DFT results

stannite copper zinc germanium sulfide (I-42m, tetragonal), Pb-on-Ge substitution, site fraction 1/4 by LDA (remark: doubtful: it includes the strain energy of another functional's geometry) -> energy of substitution 1.07 eV
barium rhodium gallium arsenide (BaRh2GaAs) (I4mm, tetragonal), Bi-on-As substitution, site fraction 1/5 by r2SCAN -> energy of substitution 1.46 eV
BaCu2SnS4 (P3121), Br substituting for S (site 1 of 2), 1 in 12 by r2SCAN -> energy of substitution 0.45 eV
potassium sodium palladium selenide (KNaPdSe2) (Cmc21, orthorhombic), Al-on-Pd substitution, site fraction 1/6 by r2SCAN -> energy of substitution 0.05 eV
YCo3O6 (C2/m), Mn substituting for Co (site 1 of 2), 1 in 9 by r2SCAN -> energy of substitution -1.31 eV
sodium actinium bismuth selenide (Na2AcBiSe4) (P2/m, monoclinic), Hf-on-Ac substitution, site fraction 1/4 by r2SCAN -> energy of substitution 2.50 eV
ScGe2 (Cmcm), Al substituting for Ge (next to 2 Ge and 6 Sc), 1 in 36 by PBEsol -> energy of substitution 0.67 eV
ordered Mg0.2Hg0.8Te (Cm, monoclinic), Sb-on-Te substitution (site 5 of 5), site fraction 1/15 by PET-OMAD-S (machine-learned potential) -> energy of substitution 0.96 eV
scandium indium sulfide (Sc3InS) (R-3m, rhombohedral), Bi-on-In substitution, site fraction 1/7 by r2SCAN -> energy of substitution 0.44 eV
Zr-Ni-Al compound Zr3Ni8Al (Cm, monoclinic), Nb-on-Zr substitution (next to 1 Al, 12 Ni and 3 Zr), site fraction 1/9 by PBEsol -> energy of substitution 0.98 eV
francium thallium iodide (FrTl3I4) (Cmmm, orthorhombic), In-on-Tl substitution (site 1 of 2), site fraction 1/12 by HSE06 -> energy of substitution 0.48 eV
rubidium gold zinc sulfide (RbAuZnS2) (C2/m, monoclinic), Se-on-S substitution, site fraction 1/12 by LDA (remark: doubtful: it includes the strain energy of another functional's geometry) -> energy of substitution 0.66 eV
Hf-Ni-Au-Al compound HfNiAuAl (P-3m1, trigonal), Sc-on-Hf substitution, site fraction 1/8 by MACE-MPA-0 (machine-learned potential) -> energy of substitution -0.28 eV
Ni2PTe2 (P63/mmc), Fe substituting for Ni, 1 in 12 by PET-OMat-S (machine-learned potential) (remark: doubtful: it includes the strain energy of another functional's geometry) -> energy of substitution 0.17 eV
SC16 gallium arsenide, Te-on-Ga substitution, site fraction 1/32 by r²SCAN+D4+SOC (remark: doubtful: it includes the strain energy of another functional's geometry) -> energy of substitution 2.20 eV
W-Co compound WCo (P63/mmc, hexagonal), Ni-on-Co substitution, site fraction 1/18 by MACE-MPA-0 (machine-learned potential) -> energy of substitution -0.01 eV
magnesium nitride (Mg3N2) (Ia-3, cubic), Pt-on-Mg substitution, site fraction 1/24 by r2SCAN -> energy of substitution 3.92 eV
VNbGe2Sb2 (P4mm, tetragonal), Sc-on-Nb substitution, site fraction 1/4 by r2SCAN -> energy of substitution -0.49 eV
MgCu2O3 (Pmmn), Al substituting for Mg, 1 in 8 by PBEsol -> energy of substitution -0.98 eV
ordered Sn0.25Ge0.3125Si0.4375 (Cm, monoclinic), Pb-on-Si substitution (site 1 of 7), site fraction 1/14 by r²SCAN+rVV10 -> energy of substitution 0.86 eV
ordered In0.5Ga0.5As0.25Sb0.75 (Pm, monoclinic), P-on-Sb substitution (site 3 of 3), site fraction 1/12 by SevenNet-l3i5 (machine-learned potential) -> energy of substitution -0.40 eV
Ti2SiMoC4 (P3m1), N substituting for C (next to 1 Si and 3 Ti), 1 in 16 by LAK (remark: doubtful: it includes the strain energy of another functional's geometry) -> energy of substitution -2.55 eV
MoTaS3Te (P2/m, monoclinic), In-on-Mo substitution, site fraction 1/4 by r²SCAN+rVV10 -> energy of substitution 3.07 eV
stannite-type SnHgCu2S4, Pb-on-Cu substitution, site fraction 1/8 by GAM (remark: doubtful: it includes the strain energy of another functional's geometry) -> energy of substitution 0.86 eV